r2SCAN meta-GGA run on trigonal Hf2SnO6 [P-3m1] finished: mean atomic volume = 11 Å³ per atom
PET-MAD-S 1.6 (machine-learned potential) run on monoclinic Al3GaO6 [Cm], -4.5% (010) biaxial strain finished: mean atomic volume = 9 Å³ per atom
r2SCAN meta-GGA run on tetragonal YbPd2Pb2 [I4/mmm], at p = 4.5 GPa finished: mean atomic volume = 23 Å³ per atom
r2SCAN meta-GGA run on Si3GeN4SeO [P1], -0.75% biaxial strain in the (100) plane finished: mean atomic volume = 13 Å³ per atom